DFT results

We ran PBEsol on the ordered ZrNi₂In₀.₅Ga₀.₅ (101̄0) surface (space group #164) (3.6 Å thick film) and found that its work function is 3.80 eV.

We ran HISS+SOC on the La₂AgCu (100) surface (space group #31) (9.4 Å thick film) and found that its work function is 3.14 eV.

When Sn-site As in a sheet of Ac₂SnAt₂ (1 in every 7 substituted) is calculated with r2SCAN (remark: doubtful), the work function is 3.85 eV.

When the VMo₂ (010) surface (space group #63) (13.0 Å thick film) is calculated with r2SCAN, the work function is 4.57 eV.

We ran rev-vdW-DF2 on the Ba₂IrPdIn₄ (010) surface (space group #38) (9.0 Å thick film) and found that its work function is 3.52 eV.

When the (10-11) surface of La4ZnAl2 (space group R-3m) (8.9 Å film) is calculated with mBEEF, the work function is 2.99 eV.

When the NbFeIrAl (110) surface (space group #216) (6.4 Å thick film) is calculated with optPBE-vdW (remark: doubtful), the work function is 4.75 eV.

We ran HSE12 on the (11-20) surface of Ag6Cu (space group R-3) (11.2 Å film) and found that its work function is 4.01 eV.

When the CaZn (110) surface (space group #221) (5.1 Å thick film) is calculated with r2SCAN, the work function is 3.04 eV.

We ran HSE06 on Se-site Br in a sheet of PtSSe (1 in every 12 substituted) (remark: doubtful: a missing or small moment may come from starting with too little spin, or none) and found that its work function is 4.91 eV.

We ran HSEsol+SOC on the AuNiBi₂ (101̄0) surface (space group #164) (11.3 Å thick film) and found that its work function is 4.24 eV.

We ran r2SCAN on a neutral missing Sb atom (site 3 of 3) in a sheet of BiSb₃SeTe₅ (20 atoms per supercell) (remark: doubtful) and found that its work function is 4.38 eV.

When the Hf₂CrN₃ (001) surface (space group #71) (4.6 Å thick film) is calculated with r2SCAN, the work function is 3.69 eV.

When the RuCoNi₂ (101̄0) surface (space group #166) (5.9 Å thick film) is calculated with PBEsol, the work function is 4.86 eV.

We ran r2SCAN on a (001) film of Ge3Te4 (about 12 Å thick, with S for the outermost Te) and found that its work function is 5.34 eV.

When the (100) surface of VFePt2 (space group Pmmn) (6.4 Å film) is calculated with MVS (remark: doubtful), the work function is 4.81 eV.

We ran r2SCAN on the HfTiSi (101) surface (space group #129) (9.9 Å thick film) and found that its work function is 3.15 eV.

When the MnCo₄ (110) surface (space group #87) (11.6 Å thick film) is calculated with HSE06, the work function is 4.28 eV.

When the RhPt₂Ni₂Al₅ (110) surface (space group #123) (6.2 Å thick film) is calculated with r2SCAN+rVV10 (remark: doubtful: the k-mesh, or the interpolation on it, may be too coarse), the work function is 4.93 eV.

When the (110) surface of AgCu2Al (space group P4mm) (6.5 Å film) is calculated with HSE06 (remark: doubtful: the k-mesh, or the interpolation on it, may be too coarse), the work function is 4.62 eV.

We ran PBEsol on the SmAu₂Si₂ (100) surface (space group #139) (6.4 Å thick film) and found that its work function is 4.22 eV.

When a sheet of PdSnSe₃ (space group #11) (2 layers thick) is calculated with LDA, the work function is 5.32 eV.

When the (001) surface of TiNiAl2 (space group Cmcm) (9.4 Å film) is calculated with PBEsol, the work function is 4.05 eV.

When the Co₂AgCu₂Al₅ (010) surface (space group #8) (6.0 Å thick film) is calculated with HSE06, the work function is 4.53 eV.

We ran mTASK on the Zr₂Ni₄GaSb (101̄0) surface (space group #164) (3.6 Å thick film) and found that its work function is 2.81 eV.

We ran PBEsol on the BaPt₂Al₂ (100) surface (space group #129) (11.1 Å thick film) and found that its work function is 3.41 eV.

When the (001) surface of Nb2Mo (space group I4/mmm) (4.9 Å film) is calculated with WC, the work function is 3.66 eV.

We ran r2SCAN on the Ir₂BiO₆ (112̄0) surface (space group #162) (5.3 Å thick film) (remark: not the ground state) and found that its work function is 5.66 eV.

We ran MS0 on a (100) film of Sc₃SiN (thickness ≈ 9 Å, indices referred to the ordered cell, Ga substituted for the outermost Sc) and found that its work function is 3.98 eV.

We ran r2SCAN on the (101) surface of Co3Pt2Al (space group P4/mmm) (10.4 Å film) and found that its work function is 4.63 eV.

When the Zr₃O (101̄0) surface (space group #167) (8.1 Å thick film) is calculated with r2SCAN, the work function is 3.10 eV.

We ran LDA on a sheet of Hf₂TaSe₆ (space group #12) (1 ML) (remark: doubtful) and found that its work function is 5.22 eV.